1. MnVB2 (Amm2), (010)-oriented surface, 6.0 Å thick: DFT-PBEsol mean distance to the nearest neighbour 1.935 Å, distance between the film's outermost nuclei 4.373 Å, shortest distance between two atoms 1.711 Å